Computed values

TiWAl₄ [Amm2, #38], +1% axial strain in the [001] direction | PBEsol | d_max from Ti to its first coordination shell 2.923 angstrom | average transverse strain -0.356 %
Li₂SrTaNbO₇ [I4mm, #107] | MACE-MPA-0 (machine-learned potential) | total-energy difference E − E(ordered P4/mmm) -0.502 meV/atom